DFT results

r2SCAN meta-GGA run on diboron trioxide (B2O3) [Pbcn] finished: net moment = 0.0 μB per atom
r2SCAN meta-GGA run on Ba2TiMoO6 [P4/mmm] finished: net moment = 0.0 μB per atom
r2SCAN meta-GGA run on TlRhF6 [R-3] finished: net moment = 0.0 μB per atom
r²SCAN+rVV10 run on chlorine(V) fluoride (ClF5) [Cmc21] finished: net moment = 0.0 μB per atom
r2SCAN meta-GGA run on CrV2O7 [C2/m] (remark: the magnetic order is undecided) finished: net moment = 0.2 μB per atom
DFT (PBE) run on MgHf2O5 [Cmcm] finished: net moment = 0.0 μB per atom
HSE06 hybrid DFT run on CaCd2Sb2 [P-3m1] finished: net moment = 0.0 μB per atom
r²SCAN+rVV10 run on FeRuSb [F-43m] finished: net moment = 1.0 μB per atom
r2SCAN meta-GGA run on Sr2MnSbO6 [I4/mmm] finished: net moment = 0.0 μB per atom
r2SCAN meta-GGA run on InTe2O5F [C2221] finished: net moment = 0.0 μB per atom
r2SCAN meta-GGA run on LaAu2GaSi [I4mm] finished: net moment = 0.0 μB per atom
r²SCAN+U+rVV10 run on VPO4·H2O [C2/c] finished: net moment = 0.2 μB per atom
r²SCAN+rVV10 run on Zr2PI2 [R-3m] finished: net moment = 0.0 μB per atom
r2SCAN meta-GGA run on Rb2Tl3Mo2I11 [Cm] finished: net moment = 0.0 μB per atom
r²SCAN+U run on CsVOF3 [Pbam] (remark: the magnetic order is undecided) finished: net moment = 0.2 μB per atom
r2SCAN meta-GGA run on Ni4Co3MnO8 [R-3m] finished: net moment = 0.4 μB per atom
r2SCAN meta-GGA run on TiVP2 [Pnnm] finished: net moment = 0.0 μB per atom
DFT (PBE) run on Cs2HfSe3 [C2/m] finished: net moment = 0.0 μB per atom
DFT (PBE) run on CsMnCl3 [R-3m] finished: net moment = 0.0 μB per atom
HSE06 hybrid DFT run on dicesium selenide (Cs2Se) [Fm-3m] finished: net moment = 0.0 μB per atom
r2SCAN meta-GGA run on Dy2Au3Si3 [Amm2] (remark: 4f moments left out) finished: net moment = 0.0 μB per atom
r2SCAN meta-GGA run on CsGaF4 [I41/a] finished: net moment = 0.0 μB per atom
r2SCAN meta-GGA run on hexagonal calcium dihydride finished: net moment = 0.0 μB per atom
r2SCAN meta-GGA run on Sr2LuTaO6 [R-3] finished: net moment = 0.0 μB per atom
r2SCAN meta-GGA run on CsVN2 [Fd-3m] finished: net moment = 0.0 μB per atom
r2SCAN meta-GGA run on Sr3MnFe2O8 [P4/mmm] finished: net moment = 0.0 μB per atom
r²SCAN+rVV10 run on Cu2SiTe3 [Imm2] finished: net moment = 0.0 μB per atom
r2SCAN meta-GGA run on La3CBi [Pm-3m] finished: net moment = 0.0 μB per atom
r2SCAN meta-GGA run on Co2AlGe2 [P-3m1] finished: net moment = 0.0 μB per atom
r²SCAN+U+rVV10 run on zinc manganese oxide (ZnMn2O4) [Fddd] finished: net moment = 0.0 μB per atom
HSE06 hybrid DFT run on CsAgRe2O8 [P-3m1] finished: net moment = 0.0 μB per atom
r2SCAN meta-GGA run on Ca4Y3Ir3 [Im-3m] finished: net moment = 0.0 μB per atom